Relaxed structures from a DFT study of interstitial In near the interface of amorphous Al2O3 on amorphous InGa3Zn2O8

They can include metastable forms and reference structures, such as a clean host or a free molecule. Learned potentials proposed many of the starting structures, and made any amorphous part.

A periodic cell (Al104Ga60In21O316Zn40, charge +3), relaxed in HSE06:
541
Lattice="11 11 0 -11 11 0 0 0 25.3497" pbc="T T T"
Ga -2.66 3.885 0.196
O -3.205 9.358 0.236
O 7.851 9.352 0.17
Ga -2.622 14.888 0.213
O 0.32 20.948 0.237
O 0.235 9.928 0.289
In 2.519 3.895 0.394
In 2.495 14.88 0.411
Zn -3.745 11.235 0.587
Zn 7.386 11.278 0.593
Zn 3.584 11.685 0.645
O -5.444 7.182 0.684
Zn -7.382 11.693 0.665
Ga -1.383 20.212 0.79
Ga 5.511 16.232 0.943
O 3.748 5.52 1.01
Ga 3.163 7.282 1.006
Ga -1.482 9.094 0.955
Ga -5.43 16.129 0.954
O -1.969 16.514 1.011
Ga 3.448 18.329 0.97
O -2.134 5.462 1.142
O 6.271 7.136 1.058
O 3.652 16.455 1.132
In -0.132 6.158 1.213
O 1.373 7.717 1.199
O -5.229 14.146 1.202
O 5.778 14.217 1.183
In 0.035 17.215 1.194
O 1.522 18.755 1.185
O -1.982 2.853 1.579
O 0.358 0.986 1.744
Zn -0.046 2.88 1.677
O 3.255 10.117 1.726
O -8.015 13.32 1.663
O 2.97 13.288 1.663
O -7.721 10.152 1.752
O 0.264 12.027 1.75
Zn -0.242 13.904 1.764
O -2.189 14.081 1.821
Zn -9.571 9.736 1.895
Zn 1.402 9.769 1.877
Zn -2.893 17.907 1.875
O 8.956 10.583 2.091
O -2.035 10.476 2.2
O 6.228 11.379 2.163
O -1.169 18.883 2.187
O 0.764 4.5 2.332
O -1.178 7.763 2.338
O -4.719 11.376 2.255
O 0.714 15.495 2.335
O 3.956 7.759 2.638
Ga 6.026 13.133 2.592
Ga -4.884 13.124 2.665
O -5.046 5.521 2.783
Zn -2.766 6.404 2.771
O -7.111 7.826 2.759
O -5.004 16.365 2.81
Ga 5.661 7.218 3.052
O -3.811 7.99 3.085
Ga 10.248 11.421 3.13
Zn -2.296 3.709 3.231
Ga -0.723 11.328 3.152
Ga -5.439 7.286 3.34
Zn -2.75 15.173 3.322
O 7.341 7.997 3.416
Ga 3.873 9.94 3.416
In 7.3 10.122 3.434
Ga -8.153 13.009 3.44
Ga 2.817 13.017 3.44
Ga -7.162 9.879 3.462
In -3.729 9.98 3.487
O 0.39 9.801 3.595
O 0.308 20.831 3.601
O 4.639 13.552 3.841
O 0.961 6.723 3.885
Ga -0.305 8.05 3.948
O -6.334 13.507 3.878
O 7.287 13.482 3.881
Zn 4.731 15.594 3.903
O 0.818 17.759 3.944
Ga -0.425 19.091 3.88
O -3.713 13.545 4.034
Zn -6.214 15.542 4.02
Ga 1.277 4.826 4.08
O -8.167 11.354 4.142
O 2.87 11.359 4.135
Ga 1.231 15.814 4.062
Zn 2.807 7.136 4.224
O -0.969 1.924 4.259
O -2.313 5.247 4.305
O 5.442 9.8 4.333
Zn 2.709 18.157 4.272
O -5.609 9.737 4.409
O -0.951 12.685 4.371
O 1.827 2.998 4.557
O 1.762 13.941 4.571
O 3.041 16.237 4.625
O 3.134 5.265 4.72
O -2.653 16.444 4.717
O 3.021 8.892 4.935
O 8.706 10.773 4.874
O 5.331 7.231 5.02
O -8.078 8.911 5.031
O -2.45 10.612 5.013
Zn -9.432 10.317 5.096
Zn 1.618 10.296 5.098
O -5.89 7.194 5.161
Ga -2.685 12.478 5.201
Ga 8.307 12.6 5.162
Ga 5.456 13.45 5.544
In -3.383 18.312 5.461
O -1.364 19.05 5.481
O -0.924 8.012 5.649
Ga -5.574 13.39 5.609
O 5.881 15.248 5.609
O -5.194 15.196 5.746
O 0.567 4.698 5.839
Zn -0.246 13.791 5.841
O 0.485 15.627 5.779
Zn -0.322 2.957 5.896
Ga 4.651 8.831 5.875
Ga -6.423 8.813 5.974
O 6.642 12.144 6.03
O -4.37 12.128 6.142
In -3.21 4.991 6.199
Zn 4.918 5.924 6.431
Zn 4.795 16.843 6.434
O -2.26 2.856 6.511
In 2.472 3.845 6.506
In 2.432 14.841 6.496
Zn -0.234 6.328 6.612
O -2.176 13.678 6.591
In -3.223 15.572 6.587
In -1.897 9.508 6.738
In 9.309 9.805 6.702
O 0.697 10.275 6.732
O 4.025 13.391 6.717
Zn -0.198 17.181 6.695
O 0.551 21.232 6.709
O -7.018 13.358 6.781
O 7.236 9.183 6.949
O 4.593 10.368 6.945
O -6.462 10.382 7.029
O -4.291 17.433 7.158
O -3.907 9.1 7.271
Ga 6.361 10.787 7.28
Ga -4.68 10.748 7.364
O 1.362 18.03 7.401
O 0.957 2.468 7.452
O -1.797 5.683 7.455
O 1.386 7.036 7.463
O 0.966 13.477 7.48
O -4.682 5.956 7.648
O -1.703 16.559 7.57
O 3.755 5.064 7.748
O 4.339 7.943 7.684
Zn 1.548 11.638 7.738
O 3.599 16.047 7.717
O -6.779 7.986 7.785
Ga 0.91 8.732 7.795
Zn -9.561 11.588 7.792
Ga 0.878 19.685 7.837
O -2.152 11.167 8.144
O 8.885 11.273 8.158
Ga 4.458 12.867 8.416
O -0.889 19.738 8.399
O -0.828 8.804 8.471
Ga -6.59 12.759 8.454
In 8.053 13.235 8.512
O -4.105 14.939 8.524
Ga 3.94 9.708 8.616
O 6.151 12.113 8.632
In -2.995 13.1 8.561
Zn 2.907 6.732 8.67
Ga -7.139 9.689 8.706
O -4.899 12.05 8.737
Zn 2.92 17.656 8.699
In 6.263 7.714 8.791
In -4.801 7.755 8.81
O 3.196 11.631 8.838
O -7.905 11.613 8.879
O 2.16 9.338 8.964
O -8.964 9.395 8.993
Ga -5.784 15.589 8.965
Ga 5.487 15.777 8.966
O -3.846 3.978 9.122
Ga 0.386 2.754 9.23
Ga 0.337 13.728 9.248
Zn -2.185 5.169 9.259
Zn -1.912 16.184 9.394
O -1.327 3.224 9.55
O 5.607 9.625 9.52
O -1.414 14.223 9.566
O 4.492 14.24 9.622
O 0.273 0.864 9.687
O -5.535 9.594 9.69
O 0.268 11.854 9.707
O -6.562 14.094 9.727
Ga -1.398 10.921 9.839
O 1.65 3.934 9.858
O -6.09 6.239 9.947
O 5.042 6.173 9.877
O -3.132 7.179 9.935
Ga -1.439 7.88 9.935
Ga 9.588 11.018 9.896
O 1.6 14.922 9.859
O -3.091 18.123 9.913
Ga -1.434 18.916 9.941
O -0.728 6.252 10.276
Zn 1.973 10.994 10.329
Zn -9.082 10.998 10.396
O -0.667 17.337 10.401
Zn 6.305 11.239 10.535
Zn -4.748 11.157 10.619
O -2.791 12.024 10.576
O 8.201 12.069 10.592
O 2.429 6.849 10.719
O 2.347 17.871 10.724
Ga 3.095 14.291 10.816
Ga 3.041 3.251 10.911
O -1.222 9.45 11.001
O -1.227 20.489 10.979
In 0.832 5.394 11.234
O 3.061 9.793 11.341
In 0.898 16.375 11.287
O -7.993 9.791 11.374
O -8.598 12.668 11.549
O 2.444 12.698 11.485
In -1.831 2.668 11.702
Ga 4.293 6.389 11.66
In -1.827 13.581 11.74
Ga 4.3 17.402 11.711
Zn -3.283 6.322 11.764
Zn -3.288 17.309 11.769
O 3.576 4.623 12.023
Ga 2.249 8.321 11.967
O 5.34 12.032 12.027
O 3.509 15.636 12.023
Ga 2.209 19.304 11.973
O -0.003 3.587 12.076
O -2.815 4.496 12.145
O -5.695 12.009 12.09
O -0.019 14.56 12.079
O -2.839 15.457 12.095
O 5.959 7.017 12.281
O -5.029 6.986 12.353
Zn 3.711 11.159 12.547
Zn -7.314 11.114 12.61
O -0.725 1.068 12.794
O -0.696 12.039 12.813
Ga 1.086 12.496 12.792
Ga 1.06 1.469 12.854
Ga -1.17 9.069 12.867
O -2.582 18.866 12.911
Ga -1.18 20.07 12.851
O -2.562 7.853 12.951
O 0.628 8.3 12.958
O 0.594 19.286 12.971
O 3.475 7.455 13.05
O 3.451 18.461 13.067
O 0.764 5.641 13.314
Ga -4.809 12.854 13.426
Ga 6.197 12.876 13.388
O 0.748 16.616 13.35
Ga -4.326 8.257 13.533
Ga 6.655 8.272 13.494
O 1.992 11.021 13.5
O -9.044 10.996 13.555
O -2.961 13.102 13.607
O 8.038 13.134 13.611
O -4.991 14.667 13.674
O 5.993 14.681 13.662
Al -3.172 4.109 13.835
Zn 4.147 4.17 13.783
O -4.465 10.052 13.792
O 6.529 10.062 13.765
Al -3.17 15.099 13.814
Zn 4.128 15.172 13.766
Al 0.178 4.072 13.857
Al 0.167 15.043 13.867
O 1.376 2.771 14.039
O 1.379 13.757 14.03
Al 0.755 7.068 14.286
Al 0.735 18.056 14.298
O -1.272 10.01 14.442
O 9.709 10.026 14.412
O -1.454 4.058 14.584
Ga -1.544 11.926 14.588
Ga 9.437 11.958 14.569
O -1.469 15.027 14.577
O -3.506 5.617 14.794
O -3.497 16.622 14.767
Al -7.254 7.511 14.895
Al 3.76 7.504 14.865
O 4.219 5.712 15.043
O 4.204 16.711 15.043
O -5.215 7.62 15.11
O 5.789 7.62 15.079
O -7.591 9.319 15.135
O 3.413 9.313 15.104
Al 2.046 10.47 15.147
O -5.475 12.37 15.133
O 5.523 12.378 15.095
Al -8.961 10.469 15.21
O 2.111 6.834 15.33
O -0.651 7.288 15.286
Al -4.522 10.846 15.335
Al 6.479 10.862 15.305
O 2.09 17.828 15.342
O -0.675 18.288 15.287
O 3.323 3.444 15.515
O 3.313 14.437 15.507
Al -5.117 5.804 15.643
Al -5.103 16.796 15.63
Al -2.205 6.497 15.709
Al -2.226 17.5 15.731
Al 1.513 2.53 15.82
O 0.853 4.308 15.847
Al 1.518 13.507 15.81
O 0.836 15.282 15.849
O -0.445 1.923 15.86
Al 2.554 5.142 15.873
O -2.922 11.38 15.905
O 8.075 11.392 15.894
O -0.436 12.907 15.861
Al 2.543 16.13 15.864
Al -1.029 20.002 15.904
Al -1.006 8.988 15.95
O 0.726 9.644 16.031
O 2.334 11.948 16.046
O -2.685 8.214 16.103
O -8.675 11.975 16.063
O -2.694 19.231 16.098
O 0.681 20.661 16.061
Al -6.181 13.71 16.182
Al 4.825 13.715 16.157
Al -1.14 3.587 16.372
Al -1.137 14.568 16.37
O -5.221 9.804 16.546
O 5.782 9.819 16.515
O -5.132 15.133 16.481
O 5.861 15.137 16.482
Al -4.351 8.222 16.748
Al 6.631 8.23 16.724
Al 4.119 9.37 16.738
Al -6.886 9.364 16.785
O -2.837 2.893 16.948
O -1.946 5.205 16.925
O -1.956 16.187 16.924
O -6.912 7.642 17.009
O 4.124 7.657 17.019
O -2.828 13.878 16.961
O -4.26 6.384 17.186
O -4.246 17.389 17.165
Al -3.615 4.445 17.357
Al -3.615 15.418 17.364
Al -2.945 12.216 17.473
Al 8.056 12.232 17.461
O 2.664 5.311 17.617
O -8.073 10.21 17.646
O 4.401 12.952 17.649
O 2.636 16.291 17.61
O 2.977 10.202 17.662
O -6.614 12.963 17.679
O 1.63 2.6 17.771
Al 1.221 9.624 17.762
O 1.634 13.571 17.759
Al 1.175 20.634 17.801
Al -8.244 12.044 17.921
Al 2.777 12.034 17.906
O -0.709 9.123 18.091
Al 2.917 17.968 18.136
O -0.593 3.496 18.188
Al 2.958 6.983 18.159
O -0.575 14.485 18.187
O 1.475 18.966 18.246
O -0.718 20.137 18.166
O 1.501 7.969 18.253
O -4.373 11.648 18.339
O 6.632 11.637 18.331
Al 1.265 15.338 18.349
Al 1.307 4.352 18.373
Al 0.006 1.835 18.531
O -4.059 8.549 18.478
O 6.92 8.554 18.454
O -1.528 11.825 18.458
O 9.442 11.837 18.486
Al 0.028 12.81 18.521
O 0.233 5.739 18.626
O 1.004 11.211 18.579
O -10.02 11.251 18.579
O 0.21 16.746 18.605
Al -3.646 6.848 18.934
Al -1.445 16.075 18.943
Al -3.663 17.856 18.917
Al -1.435 5.076 18.951
Al -0.146 7.451 18.963
Al -0.17 18.456 18.964
O -3.395 4.804 19.081
O -1.899 6.879 19.083
O -3.415 15.791 19.086
O -1.923 17.873 19.071
Al -5.782 12.572 19.223
Al 5.231 12.586 19.198
Al -1.428 10.263 19.324
Al -4.525 10.082 19.395
Al 6.476 10.092 19.354
Al 9.533 10.275 19.361
O -6.199 9.386 19.608
O 4.853 9.369 19.718
O -7.518 11.946 19.676
O 3.498 11.962 19.661
O 3.574 6.813 19.789
O 3.565 17.802 19.752
O 2.036 4.261 20.086
O -4.932 6.468 20.104
O 6.082 6.481 20.123
O 6.058 13.938 20.113
O 1.963 15.257 20.073
O 0.573 1.944 20.241
O -2.922 10.118 20.206
O 8.03 10.057 20.237
O 0.579 12.898 20.232
O -5.005 13.959 20.173
Al 1.103 11.15 20.466
Al -9.93 11.194 20.465
Al -4.74 15.738 20.536
Al 6.239 15.723 20.51
Al -6.003 7.86 20.598
O -8.84 9.763 20.572
O 2.246 9.752 20.637
O -5.176 11.492 20.626
O 5.802 11.497 20.629
O -1.125 4.718 20.682
O 0.275 7.525 20.686
Al 5.014 7.853 20.684
Al -7.16 10.462 20.657
Al 3.908 10.531 20.683
O -1.132 15.708 20.666
O 0.257 18.508 20.686
O -0.444 10.323 20.753
Al 3.04 16.505 20.8
O -0.486 21.394 20.782
Al 3.041 5.537 20.859
Al 1.413 3.06 21.246
Al 1.397 14.028 21.237
O 4.457 15.603 21.374
O 4.489 4.73 21.542
Al 0.118 5.854 21.531
Al 1.814 8.158 21.548
Al -4.338 12.842 21.48
Al 6.655 12.861 21.465
Al 0.159 16.815 21.501
Al 1.804 19.166 21.508
O -4.676 8.676 21.559
O -7.326 8.241 21.843
O 6.314 8.577 21.765
O 1.866 6.267 21.938
Al -3.29 9.613 21.862
Al 7.694 9.576 21.912
O 1.901 17.266 21.901
O -3.729 4.881 22.02
O 3.693 8.099 21.952
O -2.67 13.377 21.968
O 8.332 13.357 21.965
Al -2.046 4.22 22.136
Al -2.027 15.232 22.141
O -3.727 15.913 22.059
O 2.775 13.443 22.24
O -8.205 13.474 22.248
O -9.898 11.446 22.265
O 1.095 11.416 22.262
O 0.518 4.003 22.395
O 0.502 14.966 22.391
O -6.997 10.949 22.463
O 4.004 10.929 22.51
Al -0.29 10.203 22.572
Al 4.205 14.4 22.646
Al -0.275 21.217 22.579
O -1.821 9.08 22.704
Al -6.764 14.391 22.673
O -1.787 20.082 22.7
O -1.131 6.05 22.78
O 5.694 13.461 22.834
O -1.072 17.007 22.768
O -3.787 11.124 22.853
O 7.204 11.102 22.879
O -5.286 13.441 22.866
O 0.884 8.85 23.042
Al -8.42 11.846 23.02
Al 2.556 11.832 23.041
O 0.921 19.867 23.013
Al -4.365 5.77 23.418
O -5.925 6.417 23.383
Al -6.727 7.926 23.443
Al -1.703 7.496 23.526
Al -5.524 10.797 23.461
Al 5.476 10.849 23.53
Al -2.459 12.4 23.462
Al 8.534 12.388 23.457
Al -4.287 16.795 23.486
Al -1.578 18.489 23.486
Al 4.266 8.028 23.573
O -1.67 3.771 23.929
O 5.293 6.675 23.932
O -0.967 11.506 23.856
O 10.039 11.51 23.877
O -1.683 14.759 23.931
O -3.368 7.118 24.012
O -3.218 18.104 23.998
Al 0.09 4.001 24.058
O -5.556 9.149 24.108
Al 0.08 15 24.063
O 5.409 9.235 24.284
O -6.87 14.477 24.436
O 4.085 14.494 24.407
O 2.962 19.028 24.62
O 2.891 8.062 24.684
O -8.809 11.606 24.683
O 2.116 11.612 24.699
Al 5.755 13.647 24.744
O -4.334 4.582 24.797
Al 1.032 8.433 24.782
Al -5.21 13.579 24.763
O -4.29 15.568 24.834
Al 1.161 19.425 24.751
Al 6.648 8.123 24.936
O -5.73 11.808 24.922
O 5.2 11.901 24.92
O -3.38 12.941 24.897
O 7.578 12.951 24.853
O -0.601 18.754 24.939
O 0.969 5.186 25.018
O -0.726 7.737 24.993
Al -4.39 8.176 25.03
O 1.001 16.175 24.98
O 0.595 2.636 25.074
O 0.477 13.647 25.139
Al 0.474 0.798 25.206
Al 0.398 11.803 25.229
